Computed values

1. two-dimensional WS$_2$ monolayer, one impact of a neutral 15 eV Ar atom, perpendicular impact, aimed 0.49 Å laterally from a surface S at the very top and 1.42 Å from a W atom 1.6 Å beneath the top, 0 K slab, at the instant of greatest force on the projectile: RPBE on r2SCAN geometries (remark: not checked against measurements; one trajectory, not a mean) potential energy (relative to the slab at rest and the projectile far away) 7.69 eV
2. β-Si3N4(0001) with 6.0 NH2 and 6.0 NH per nm², band of the twist of NH2 bonded to Hf and Si (mixed with the N-N stretch of NH2 bonded to Hf and N; wag of NH2 bonded to Hf and N; the higher in wavenumber of 2 such; 2 modes per cell) at the reacting site after the step N-HfCl3* + N2H4 → N-HfCl2(NHNH2)* + HCl (earlier: HfCl4 binds at N-H and loses Cl as HCl), 1.5 nm² cell: DFT-PBEsol (remark: not checked against measurements; the product may have lower forms; rough, from few k-points) infrared intensity (per cell, summed over both in-plane directions) 150 km/mol
3. tetragonal (P42/nmc) HfO$_2$ co-doped with 6.25 at.% La and 6.25 at.% P (cation basis), fully relaxed Hf$_{28}$La$_2$P$_2$O$_{64}$ supercell, one special quasi-random structure: DFT (r2SCAN) (remark: the same calculation in r2SCAN+rVV10 missed its lab check; the tetragonal cell is distorted, and is tetragonal only on average; the cell is held, and may deform if free; functionals disagree widely) mean static permittivity (at fixed strain) 48.0, lowest principal static permittivity (at fixed strain) 24.7, middle principal static permittivity (at fixed strain) 49.5, highest principal static permittivity (at fixed strain) 69.7
4. cubic indium(III) oxide, complex of a magnesium dopant on an indium site and a missing indium atom, first In site 6-coordinate by O, mean 2.18 Å, second In site 6-coordinate by O, mean 2.19 Å, spin-only moments 4 μB (charge +2) and 3 μB (charge +1): DFT (r2SCAN) (remark: the same atoms are lower as another defect; one charge would lose its carrier to a band; the host also self-traps holes; from an extrapolated curve; such barriers missed their lab check, and real ones can be far lower) Marcus capture barrier (hole capture at charge +1) 0.20 eV
5. amorphous InGaZnO4 (cooled at 270 K/ps), O atom (neighbours Ga at 1.83 Å (which has 4 O), Ga at 1.84 Å (4 O), In at 2.17 Å (5 O)), defect-free, quenched sample 6, 1 eV broadening, energy scale calibrated to ZnO's measured peak: LAK with a full core hole on r2SCAN geometries (remark: such values missed their lab check; a learned potential made the glass) onset of the O K-edge absorption (where the cross-section reaches 0.25 Mb) 532.52 eV, centroid of the O K-edge absorption (over 528 to 548 eV) 538.60 eV, peak energy of the O K-edge absorption (1st of 2 peaks) 534.7 eV, peak energy of the O K-edge absorption (2nd of 2 peaks) 538.2 eV
6. amorphous SiBCN containing 8 atomic percent hydrogen (modeled as Si$_{28}$B$_{24}$N$_{54}$C$_8$H$_{10}$), reaction Si-C + CH3OH → Si-OCH3 + H-C of one molecule with one Si-C bond, site-averaged over 3 representative bonds: r2SCAN+rVV10 (remark: this method missed its lab check on reaction energies; the glass is a bond-switching model; this glass's gap and easiest reactions may be those of defects; many such bonds gave no path; at some sites the attacked bond doesn't fully break) reaction energy (from the free gas and the empty glass, negative if favourable) 2.82 eV
7. amorphous SiO$_2$ (4.1 F nm⁻²), etch step (*O)SiF3 + CF3(g) → *O• + SiF3(CF3)(g) (CF3• breaking the last Si-O back bond, from the Si side; once the site has reacted with 1 HF), one Si at the site coordinated before the step to F at 1.56, 1.56 and 1.57 Å and O at 1.60 Å, 1.45 nm² simulation cell: r2SCAN+rVV10 (remark: one patch of a glass that a learned potential made; one site of one small amorphous model; the surface is metastable, as it has a lower form) Bader charge of the reacting O atom at the transition state -1.00 e, Bader charge of the reacting Si atom at the transition state 3.27 e, Bader charge of the reacting C atom at the transition state 1.33 e
8. clean InP(110), reaction NH3(g) → NH2* + H* (dissociative adsorption; NH2 goes to the In atom and H to the P atom) at two bonded surface atoms (bare In and bare P), 1.47 nm² cell: HSE06-D3(BJ)//r2SCAN+rVV10 (remark: not checked against measurements) adsorption energy before reaction (negative if bound) -1.26 eV, reaction energy (from the separated reactants to the product) 0.70 eV, reaction energy (from the separated reactants to the product, at the best site found) -0.15 eV
9. isolated B atom on free-standing pristine single-layer 1H-MoS$_2$, position: landing site: r2SCAN+rVV10 (remark: bonds of the sheet break open) distance from the sheet's mid-plane 1.71 Å, Bader charge of B 1.22 e, magnetic moment in the PAW sphere of B 0.03 μB, shortest distance from the guest B to the sheet's S 1.83 Å, shortest distance from the guest B to the sheet's Mo 2.12 Å, largest displacement of an atom of the sheet 0.42 Å
10. parallel-plate capacitor of wurtzite-type Al$_{0.67}$Sc$_{0.33}$N(0001) with both Pt(111) plates grounded, 8 cation planes thick, ordered alloy with zigzag chains of the rarer cation, fcc Pt strained to fit the film, single domain, with 1/3 F added for each outermost cation at its top interface, polarized toward the top interface: TASK on r2SCAN+rVV10 geometries (remark: not checked against measurements) out-of-plane electric field in the film (negative if it opposes the polarization) -5.2 MV/cm
11. pristine (0001) surface of hexagonal La$_2$O$_3$, ordered monolayer of the alcohol C10H5F17O (R-OH → RO* + H*, R = 1H,1H,2H,2H-perfluorodecyl, H* on a surface anion), molecular coverage 2.49 nm⁻², 1 per periodic cell: rev-vdW-DF2 (remark: this kind of calculation missed its lab check; includes a rearrangement of the surface) monolayer thickness (from the uncoated surface's top atom to the molecules', not counting H) 12.0 Å
12. HZO (HfZrO$_4$) (#7), complex of a carbon dopant on an oxygen site and a magnesium dopant on a hafnium site, polar orthorhombic phase, Hf and Zr in alternate (001) planes, charge -1, spin 1/2, on the O site with 2 Hf and 1 Zr at a mean 2.11 Å, about C1 symmetry, nucleus: Zr with 7 O at 2.02 to 2.28 Å and 1 C at 2.54 Å, 2.54 Å from the atom with the most spin: hybrid DFT (HSE06) (remark: the isotropic part lacks core polarization) axial ⁹¹Zr hyperfine coupling b (A∥ = a + 2b) -1.42 MHz
13. single Re atom on S-deficient freestanding monolayer 1T-TiS$_2$, with a closest pair of S atoms removed from the top and bottom surfaces: RPBE on r2SCAN+rVV10 geometries (remark: the same calculation in r2SCAN+rVV10 missed its lab check; includes a lasting relaxation of the sheet; the empty opening is metastable; a lower state that displaces an atom of the sheet isn't counted) binding energy (at its deepest site, against the free atom, positive if bound) 4.88 eV, energy relative to an adatom on the pristine sheet (at its deepest site) -0.57 eV
14. a-In-Zn-O (cation ratio In:Zn = 1:2), In atom (bonded to 6 O; 3.30 Å from the defect) at interstitial H (charge -1; as H on metal; nearest metals Zn at 1.6 Å, Zn at 1.7 Å, Zn at 3.2 Å, Zn at 3.2 Å and Zn at 3.2 Å): LAK on r2SCAN geometries (remark: such values missed their lab check, which had only other elements; a learned potential made the glass; usually not the lowest form at this charge) quadrupole coupling C_Q of ¹¹⁵In 122 MHz
15. the reaction MoCl3* → MoCl2* + Cl* on Si-terminated Mo3Si(110) precovered with 17.7 Si per nm², 1.35 nm² cell: rev-vdW-DF2 (remark: the surface itself rearranges; the search may have missed a lower arrangement of the layer) Mo-Cl distance in the transition state (breaking bond) 3.14 Å, magnitude of the transition state's imaginary frequency (rigid slab) 24 cm-1, net Bader charge on the adsorbate in the transition state -1.32 e, zero-point correction to the forward barrier -0.01 eV
16. TiSi$_2$(111) surface reaction Ti(CH$_3$)Cl$_3$* → Ti(CH$_3$)Cl$_2$* + Cl* (C54 structure, Si-terminated slab, 5.9 at./nm² of preadsorbed I), slab area 1.36 × 10⁻¹⁴ cm² per cell: r2SCAN+rVV10//rev-vdW-DF2 (remark: the same calculation in rev-vdW-DF2 missed its lab check on clean surfaces' barriers; the layer has a lower arrangement that the search missed; it binds differently on the clean surface) energy of the transition state less that on the clean surface, both relative to the gas 0.18 eV
17. an extra N atom in amorphous W64B20N16, in one cell, at the most stable site, with nearby atoms W 2.04, W 2.08, W 2.08, W 2.26, W 2.32 Å away, without zero-point energy: PBEsol on rescaled r2SCAN geometries (remark: not checked against measurements; a site's energy may be too low, if the glass itself settled; a most stable site has a host atom moved to another place, and a lower one may have been missed; a learned potential made the glass) solution energy at the most stable site (per atom, from N2 gas) -1.98 eV
18. monoclinic zirconium dioxide, complex of a nitrogen dopant on an oxygen site and a niobium dopant on a zirconium site, charge 0, on the O site with 4 Zr at 2.15 to 2.27 Å, atom: Nb with 1 N at 1.95 Å and 6 O at 1.97 to 2.26 Å, part of the defect: r2SCAN ΔSCF (remark: such values missed their lab check, which had only other elements) core-level Nb 3d binding-energy shift (relative to Nb on Zr's site at charge +1) -0.92 eV, initial-state part of the Nb 3d shift (relative to Nb on Zr's site at charge +1) -0.80 eV, final-state (screening) part of the Nb 3d shift (relative to Nb on Zr's site at charge +1) -0.12 eV
19. monoclinic hafnia, complex of a nitrogen dopant on an oxygen site and a titanium dopant on a hafnium site, charge 0, spin 1/2, on the O site with 3 Hf at a mean 2.08 Å, about C1 symmetry, nucleus: O with 1 Ti at 1.87 Å and 2 Hf at 2.12 to 2.19 Å, 2.65 Å from the atom with the most spin: hybrid DFT (HSE06) (remark: this charge is never the stable one) isotropic ¹⁷O hyperfine coupling a -13.7 MHz, axial ¹⁷O hyperfine coupling b (A∥ = a + 2b) -9.54 MHz, quadrupole coupling eQVzz/h of ¹⁷O -1.51 MHz, field-gradient asymmetry η 0.44, net spin on the atom (in its Voronoi cell) 0.057 electrons, net s spin on the atom (in its PAW sphere) 0.002 electrons
20. amorphous In-Ga-Zn oxide (In:Ga:Zn = 1:3:6), Zn atom (bonded to 4 O; to 5 O without the defect; 2.31 Å from the defect) at an O vacancy (charge 0; the missing O was bonded to 2 Ga and 2 Zn; nearest metals Ga at 1.5 Å, Zn at 1.6 Å, Zn at 2.3 Å, Ga at 2.7 Å and Ga at 3.5 Å): HSE06 on r2SCAN geometries (remark: such values missed their lab check; a learned potential made the glass) quadrupole coupling C_Q of ⁶⁷Zn -21.3 MHz
21. a single Ge adatom on bare RuAl(110): rev-vdW-DF2 (remark: the same calculation in r2SCAN+rVV10 missed its lab check on barriers) hopping diffusion barrier in the easiest direction 0.945 eV, hopping diffusion barrier in the second easiest direction 0.955 eV
22. amorphous In-Ga-Zn oxide (In:Ga:Zn = 1:4:1), O atom (bonded to 2 In, 1 Ga and 1 Zn; 3.29 Å from the defect) at interstitial H (charge -1; as a hydroxyl; nearest metals Ga at 2.4 Å, Ga at 2.5 Å, Ga at 2.6 Å, Ga at 3.0 Å and In at 3.1 Å): LAK on r2SCAN geometries (remark: such values missed their lab check; a learned potential made the glass; metals trap two of the electrons, and in HSE06 such forms are almost never as stable as charge +1; the sign means little, as η is near 1) quadrupole coupling C_Q of ¹⁷O -1.87 MHz
23. diamond-cubic Ge (Fd-3m), Sr on Ge's site, charge -2, Sr relaxed off the site, like an interstitial beside a vacancy, no free-carrier scattering: r2SCAN + T-matrix and Boltzmann transport (remark: this method missed its lab check on dopants that give free carriers; rough, as an atom is too loosely held to be harmonic) threshold defect concentration (lowering the lattice thermal conductivity at 300 K by 10%) 2.2e+18 cm⁻³, threshold defect concentration (lowering the lattice thermal conductivity at 300 K by 50%) 4.1e+19 cm⁻³
24. wurtzite aluminum nitride (#186), platinum dopant on an aluminum site, charge 0, spin 3/2, about C3v symmetry, nucleus: Al with 4 N at 1.88 to 1.89 Å, 3.14 Å from the atom with the most spin, mean of 3 alike: hybrid DFT (HSE06) (remark: the isotropic part lacks core polarization) isotropic ²⁷Al hyperfine coupling a 0.03 MHz, axial ²⁷Al hyperfine coupling b (A∥ = a + 2b) 0.48 MHz